Computed values

We ran HSE06 on AuP₂O₆ (#15) and found that its calculated least direct gap is 2.73 eV and its calculated band gap with spin-orbit coupling is 2.55 eV. We ran HSE06 on Ca₃O₆S (#36) and found that its calculated least direct gap is 4.38 eV and its calculated band gap with spin-orbit coupling is 4.38 eV. When La3Co2O9 (Cc) is calculated with HSE06, the calculated least direct gap is 1.91 eV. We ran HSE06 on TiNi₄GeO₈ (#216) and found that its calculated least direct gap is 4.18 eV. When TiBaSeS₂ (#123) is calculated with HSE06, the calculated least direct gap is 0.45 eV, the calculated band gap with spin-orbit coupling is 0.17 eV and the calculated least direct gap with spin-orbit coupling is 0.38 eV. When C₁₇H₁₇N₃OS (#2) is calculated with r²SCAN+rVV10, the calculated least direct gap is 2.31 eV. When Zn₂Si₂AsP₃ (#5) is calculated with HSE06, the calculated least direct gap is 1.90 eV and the calculated band gap with spin-orbit coupling is 1.88 eV. We ran r²SCAN+U on V₂Tb₅O₁₂ (#2) (remark: 4f levels left out) and found that its calculated least direct gap is 1.02 eV. We ran HSE06 on PbTl₂I₄ (#12) and found that its calculated least direct gap is 2.32 eV, its calculated band gap with spin-orbit coupling is 1.77 eV and its calculated least direct gap with spin-orbit coupling is 1.77 eV. When Na₂ZrO₆H₆ (#147) is calculated with HSE06, the calculated least direct gap is 6.91 eV and the calculated band gap with spin-orbit coupling is 6.89 eV. When Ba2ZnP2 (Ibam) is calculated with GW (G0W0 from r²SCAN), the calculated least direct gap is 1.54 eV, the quasiparticle weight at valence top is 0.75, the quasiparticle weight at conduction bottom is 0.78, the calculated band gap with spin-orbit coupling is 1.36 eV and the calculated least direct gap with spin-orbit coupling is 1.51 eV. When C₄H₁₀N₄Na₂O₇ (#2) is calculated with HSE06, the calculated least direct gap is 4.35 eV and the calculated band gap with spin-orbit coupling is 4.35 eV. We ran r²SCAN+U on Sr2MnTiO6 (P4/mmm) and found that its calculated least direct gap is 0.68 eV. When LiHCO₃ (#2) is calculated with HSE06, the calculated least direct gap is 7.60 eV and the calculated band gap with spin-orbit coupling is 7.40 eV. When Rb₈O₃F₂ (#12) is calculated with HSE06, the calculated least direct gap is 1.93 eV and the calculated band gap with spin-orbit coupling is 1.91 eV. We ran HSE06 on MgCaCs₂As₂ (#72) and found that its calculated least direct gap is 2.30 eV and its calculated band gap with spin-orbit coupling is 2.04 eV.